[r2SCAN] Fe₂Zn₅ (R3̄m): density = 7.59 g/cm^3, decomposition energy ΔE_d (compound minus competing phases) = 92 meV/atom, cohesive energy E_c = 2.32 eV atom⁻¹, DOS(E_F) = 0.45 per eV per atom
[r2SCAN] ZrCuSiAs-type LaZnAsO (P4/nmm): density = 6.44 g/cm^3, decomposition energy ΔE_d (compound minus competing phases) = -132 meV/atom, cohesive energy E_c = 4.86 eV atom⁻¹
[r2SCAN+rVV10] La4As3S (Cmmm): density = 5.94 g/cm^3, decomposition energy ΔE_d (compound minus competing phases) = 3 meV/atom, cohesive energy E_c = 5.66 eV atom⁻¹, DOS(E_F) = 0.25 per eV per atom
[r2SCAN+rVV10] SmAg3Te3 (R-3): density = 7.40 g/cm^3, decomposition energy ΔE_d (compound minus competing phases) = 9 meV/atom
[r2SCAN+rVV10] wolframite-type ScTaO4 (P2/c): density = 6.94 g/cm^3, decomposition energy ΔE_d (compound minus competing phases) = -75 meV/atom, cohesive energy E_c = 7.49 eV atom⁻¹
[r2SCAN] YSc₂Te (Pnma): density = 4.73 g/cm^3, decomposition energy ΔE_d (compound minus competing phases) = 211 meV/atom, cohesive energy E_c = 4.18 eV atom⁻¹, DOS(E_F) = 0.66 per eV per atom
[r2SCAN] Ag16Al15AsTe8Se24 (P1): density = 5.07 g/cm^3, decomposition energy ΔE_d (compound minus competing phases) = 33 meV/atom, cohesive energy E_c = 3.44 eV atom⁻¹
[r2SCAN+rVV10] Ni₂Te₄Br (R3̄m): density = 7.14 g/cm^3, decomposition energy ΔE_d (compound minus competing phases) = 17 meV/atom, cohesive energy E_c = 3.33 eV atom⁻¹, DOS(E_F) = 0.23 per eV per atom